First-principles data

amorphous oxide with a metal composition of In:Ga:Zn = 5:1:6, Zn atom (bonded to 4 O; 3.70 Å from the defect) at an O vacancy (charge +2; the missing O was bonded to 2 In and 2 Zn; nearest metals Zn at 2.0 Å, Zn at 2.4 Å, In at 2.4 Å, In at 2.7 Å and Zn at 3.0 Å) by HSE06 on r²SCAN geometries (remark: such values missed their lab check; a learned potential made the glass) → QCC C_Q for Zn-67 21.9 MHz
α-quartz SiO2(0001) slab at a geminal hydroxyl coverage of 9.7 OH/nm², etch step (*O)2SiF2 + H2(g) → (*O)SiHF2 + *OH (H2 breaking the Si-O back bond), lateral cell size: 1.44 nm² by transition-state theory on HSE06-D3(BJ)//r²SCAN+rVV10 with a ωB97M-V cluster correction (remark: r2SCAN+rVV10 missed its lab check on barriers; a higher saddle may lie on the way; a lower path may exist) → log10 of the rate of passage through the TS in s⁻¹ per free site from the gas-phase reactant at 1 Torr and 25 °C -40.3, log10 of the rate of passage through the TS in s⁻¹ per free site from the gas-phase reactant at 1 Torr and 250 °C -21.3, log10 of the rate of passage through the TS in s⁻¹ per free site from the gas-phase reactant at 1 Torr and 600 °C -11.2
Si(111) covered by 1 ML F (one per top Si atom), etch step (*Si)SiF3 + HF(g) → *SiH + SiF4(g) (HF breaking the last Si-Si back bond; once the site has reacted with 2 F2), in-plane supercell area: 1.15 nm2 by HSE06-D3(BJ)//r²SCAN+rVV10 (remark: not checked against measurements; an adsorbed atom starts beneath the surface) → pre-reaction adsorption energy, negative for a bound state -0.15 eV, E_rxn, isolated reactants to isolated products -1.85 eV, energy of the adsorbed products relative to the separated reactants, before desorption -2.15 eV, desorption energy (E_des) of the gas-phase product 0.30 eV
N2/HfSi(210) adsorption system (Si-terminated surface, crystal axes chosen so that b < c < a) by r²SCAN+rVV10//rev-vdW-DF2 (remark: the same calculation in rev-vdW-DF2 missed its lab check) → binding energy to the surface (negative if bound) -0.74 eV, formation energy relative to NH3(g) and H2(g) 1.24 eV
isolated system of one neutral argon atom and one neutral molybdenum atom, lowest-energy electronic solution found, vs. two non-interacting atoms by scalar-relativistic LDA (remark: not checked against measurements) → interaction energy ΔE_int at 2 Å 2.182 eV, interaction energy ΔE_int at 2.2 Å 1.077 eV, interaction energy ΔE_int at 2.4 Å 0.448 eV, interaction energy ΔE_int at 2.6 Å 0.160 eV, interaction energy ΔE_int at 2.8 Å 0.028 eV, interaction energy ΔE_int at 3 Å -0.031 eV
InGaZnO4 in a low-density amorphous state at 5.53 g/cm³, Zn atom (bonded to 4 O at 1.92 to 1.99 Å), sample 1, generated by quenching, no defect introduced by DFT (r2SCAN) (remark: such values missed their lab check; a learned potential made the glass) → QCC C_Q for Zn-67 25.7 MHz, quadrupole asymmetry parameter η 0.04
Ru(0001) (clean surface), S atom (bonded to 3 Ru of the surface) of reacted COS (split into CO (on Ru) and S (on Ru)), at a coverage of 0.99/nm² by r²SCAN+rVV10 (remark: other products may be lower) → S–Ru bond length to the surface 2.30 Å, vertical offset Δz from the highest non-H atom of the pre-adsorption surface 1.7 Å
TiN(111), with a full layer of O in the places of the next N, and H on one O in three, N atom (bonded to 2 H and 2 C) of intact adsorbed HNMe2, coverage 1.08 per nm² by PBEsol ΔSCF on r²SCAN+rVV10 geometries (remark: not checked against measurements; an idealized termination; at best metastable, as a reacted form is lower; the hole is probably overscreened in this small cell) → core-level N 1s binding-energy shift (relative to N bonded to H and 2 C in gaseous HNMe2, after adding the adsorbate-free surface's work function) 0.29 eV